## Mg5PdAu6 in Immm, no. 71
r²SCAN results
heat of formation: -0.6 eV/atom

## ScPtAu2 in P4mm, no. 99
r²SCAN results
heat of formation: -0.8 eV/atom

## Tl4Pm3YS8 in R-3m, no. 166
r2SCAN+rVV10 results
heat of formation: -1.7 eV/atom

## HfTiFe2Ir2Ga2 in P-4m2
r²SCAN results
heat of formation: -0.6 eV/atom

## NaInMo2O8 in P-1
r²SCAN results
heat of formation: -2.1 eV/atom

## TmNiP in P63/mmc, no. 194
r²SCAN results
heat of formation: -1.4 eV/atom

## NdCoH6 in R-3m, no. 166
r²SCAN results
heat of formation: -0.4 eV/atom

## MgRhIr2 in Imm2
r²SCAN results
heat of formation: -0.3 eV/atom

## CuNiMnTe3 in P21/m, no. 11
r2SCAN+rVV10 results
heat of formation: -0.2 eV/atom

## Mg(VO)2(PO4)2 in P21/c, no. 14
r2SCAN+U results
heat of formation: -2.6 eV/atom

## AgAs in P212121
r²SCAN results
heat of formation: 0.1 eV/atom

## Ti2Cr in I4/mmm, no. 139
r²SCAN results
heat of formation: 0.1 eV/atom

## URhAl in P-62m, no. 189
r²SCAN results
heat of formation: -0.7 eV/atom

## UAsS in P4/nmm, no. 129
r²SCAN results
heat of formation: -1.5 eV/atom

## ordered Rb0.25Na0.75CaCl3 in Im-3, no. 204
r2SCAN+rVV10 results
heat of formation: -2.5 eV/atom

## CuMo6Te6 in C2, no. 5
r2SCAN+rVV10 results
heat of formation: -0.2 eV/atom